DFT results

GaN (wurtzite), Ca content 25% and Si content 25% of cation sites, no applied stress, one SQS realization with cell contents Ga24Ca12Si12N48 | r2SCAN+rVV10 | effective coordination number of N 2.9 | mean bond length of N 1.874 Å
zinc-blende GaAs (space group F-43m), interstitial O, in its lowest form at each charge | DD-r2SCAN | relaxation volume (charge 0) 13.2 Å³ | slope of the formation energy with tensile biaxial strain in the (001) plane (charge 0, minimum over orientations) -75 meV/% | slope of the formation energy with tensile biaxial strain in the (001) plane (charge 0, maximum over orientations) -65 meV/% | slope of the formation energy with tensile strain under uniaxial stress along [110] (charge 0, minimum over orientations) -74 meV/% | slope of the formation energy with tensile strain under uniaxial stress along [110] (charge 0, maximum over orientations) 3 meV/%
Al2Lu (space group Fd-3m, cubic), lutetium vacancy | r²SCAN (remark: this method missed its lab check on diffusion in compounds) | migration barrier 0.92 eV | activation energy of diffusion, formation plus migration (stoichiometric crystal at 300 °C) 2.83 eV
a-SiO2 (4.1 OH/nm²), bis(ethylcyclopentadienyl)ruthenium adsorbed on a full inhibitor layer of butyltrihydroxysilane (bound by Si(nBu)(OH)3 + H* → SiC4H11O2* + H2O; 2.8 per nm²), simulation cell cross-section 1.45 nm² | rev-vdW-DF2//r2SCAN+rVV10 (remark: not checked against measurements; one patch of a glass that a learned potential made; the slab has a lower form) | molecular adsorption energy (negative if bound) -0.77 eV
ZrCu5 (space group F-43m), r2SCAN structure | r2SCAN+SOC + Boltzmann transport with a constant relaxation time (remark: the same calculation in r2SCAN missed its lab check on Hall coefficients for a constant mean free path; the mean Hall coefficient's sign depends on the scattering that is assumed) | ordinary weak-field Hall coefficient at 295 K (negative if electron-like) -0.574 ×10⁻¹⁰ m³/C
the gas-phase dissociative electron attachment e⁻ + SiMe3(acac) → SiMe3⁻ + acac, acac: acetylacetonato | ωB97M-V//ωB97X-D3(BJ) (remark: not checked against measurements) | thermochemical threshold energy at 0 K 3.36 eV
zinc blende boron arsenide, silicon-on-boron substitution, charge state +1, free-carrier scattering neglected, defect concentration 1 × 10²⁰ cm⁻³ | r2SCAN + T-matrix and Boltzmann transport (remark: this method missed its lab check on dopants that give free carriers) | lattice thermal conductivity at 200 K 401 W/(m K) | lattice thermal conductivity at 400 K 249 W/(m K) | lattice thermal conductivity at 600 K 182 W/(m K)
the gas-phase dissociation SnCl2(NH3)⁻ (in loosely held pieces) → SnCl(NH3) + Cl⁻ | ωB97M-V//ωB97X-D3(BJ) (remark: not checked against measurements) | dissociation energy at 0 K 1.54 eV
amorphous In-Ga-O with In:Ga = 3:1, O atom (bonded to 3 In and 1 Ga; 3.70 Å from the defect) at an O vacancy (charge 0; the missing O was bonded to 4 In; nearest metals In at 1.8 Å, In at 2.2 Å, In at 2.3 Å, In at 2.4 Å and Ga at 3.6 Å) | LAK on r2SCAN geometries (remark: such values missed their lab check; a learned potential made the glass) | quadrupole coupling C_Q of ¹⁷O 2.48 MHz
SiH(SiH3)2-H + F⁻ (aqueous Si-H cleavage, Si cluster model), associative attack at 1 molar etchant, with 4 more water molecules included explicitly | r2SCAN-D4/SMD//B3LYP-D4 (remark: this method missed its lab check; the change with temperature is unreliable) | log10 of the Eyring rate per bond in s⁻¹ (80 °C, 1 mol/L of etchant) -2.8
Ir (space group Fm-3m), Mn on Ir's site at the coherent twin boundary on (111) | r²SCAN | Bader charge of Mn (on the site nearest the fault plane) 1.00 e | distance from Mn to its nearest atom (on the site nearest the fault plane) 2.713 Å | Bader charge of Mn (far from the fault) 1.01 e | distance from Mn to its nearest atom (far from the fault) 2.706 Å | relaxation volume (far from the fault) -0.9 Å³
amorphous Si40O40N18C10H14 cell representing SiOCN with 11 at.% H, reaction Si-O + HF → Si-F + H-O of one molecule with one Si-O bond, single representative site, bond length 1.63 Å, bond angle 126° at the leaving O, nearest neighbors 2 O, 1 N and 1 C for the attacked Si and 2 Si for the leaving O | PBE0-D3(BJ) on r2SCAN+rVV10 geometries (remark: the glass is a bond-switching model) | calculated gap of the cell at Γ (before the molecule comes) 6.46 eV | calculated gap of the cell at Γ (with the molecule beside it, before it reacts) 6.53 eV
4H-SiC (space group P63mc), F on C's site next to a vacancy of C, 4H polytype, charge 0, spin 1/2, on the quasi-cubic site of C and the quasi-cubic site of C, about C1 symmetry, nucleus: F with 2 Si at 1.80 to 1.86 Å, part of the defect, 2.57 Å from the atom with the most spin | PBEsol on HSE06 geometries (remark: in a test radical the isotropic part was over 25% off the all-electron value) | isotropic ¹⁹F hyperfine coupling a 1243 MHz | axial ¹⁹F hyperfine coupling b (A∥ = a + 2b) 40.1 MHz
the aqueous cleavage of the Si-O bond of Si(OH)F2-OSiH3 (a cluster model of SiO2) by HO2⁻ (keeping its O-O bond), 3 further explicit waters, etchant at 1 mol/L, associative path | r2SCAN-D4/SMD//B3LYP-D4 (remark: this method missed its lab check) | Gibbs energy barrier at 25 °C (largest rise from the reactants or any minimum reached first, even off the path) 72.1 kJ/mol | log10 of the Eyring rate per bond in s⁻¹ (25 °C, 1 mol/L of etchant) 0.2
alpha-MoSi2 (space group I4/mmm), Hf on Mo's site | r²SCAN (remark: not checked against measurements) | relaxation volume 6.8 Å³ | slope of the formation energy with tensile biaxial strain in the (001) plane -90 meV/% | slope of the formation energy with tensile strain under uniaxial stress along [100] -34 meV/%
amorphous In-Ga-Zn oxide (In:Ga:Zn = 5:1:3), O atom (bonded to 2 In and 1 Zn at 1.90 to 2.14 Å), defect-free, quenched sample 4 | HSE06 on r2SCAN geometries (remark: such values missed their lab check; a learned potential made the glass) | quadrupole coupling C_Q of ¹⁷O 4.74 MHz